Computed values

We ran r²SCAN+rVV10 with HSE06 band edges on F-43m GaSb(110) on I4/mmm Bi2O2Se(103) and found that its valence band lineup (GaSb measured from Bi<sub>2</sub>O<sub>2</sub>Se) is 1.53 eV and its conduction band lineup (GaSb measured from Bi<sub>2</sub>O<sub>2</sub>Se) is 1.19 eV.

We ran r²SCAN+rVV10 on Pm-3n Cr3Si(111) on P63/mmc Sm(0001) and found that its W<sub>sep</sub> is 3.61 J/m², its shortest nearest-neighbour distance across the interface is 2.77 Å and its contact potential difference is 1.29 eV.

We ran r²SCAN with HSE06 band edges on a film of Ru on AlGaSb<sub>2</sub>(110) (remark: this method failed a lab check: a barrier's change between two contacts on one III–V crystal; this method failed a lab check: a barrier's change between two nitrides or other such compounds on Si or Ge) and found that its φ<sub>Bn</sub> is 0.397 eV and its φ<sub>Bp</sub> is 0.451 eV.

When CuZn(110) on NbC(001) (rock salt structure) is calculated with r²SCAN+rVV10, the W<sub>sep</sub> is 1.92 J/m², the W<sub>ad</sub> (capped at 2γ_metal) is 1.92 J/m², the wetting angle is 79.2 ° and the equilibrium interface separation d<sub>eq</sub> is 2.26 Å.